Calculations on Rb$_4$TiPtH$_{12}$ (P$\bar{3}$m1, No. 164) with PBEsol yield a formation enthalpy of -0.20 eV/atom.
Calculations on CuFeF4 (Cmmm) with PBEsol yield a formation enthalpy of -1.77 eV/atom.
With r²SCAN, we obtain for W$_7$Co (Im$\bar{3}$m, No. 229) (remark: doubtful: it includes the strain energy of another functional's geometry) a formation enthalpy of 0.11 eV/atom.
With LDA, we obtain for Ti$_2$Ni$_2$GeSi (Pmn2$_1$, No. 31) (remark: doubtful: it includes the strain energy of another functional's geometry) a formation enthalpy of -0.82 eV/atom.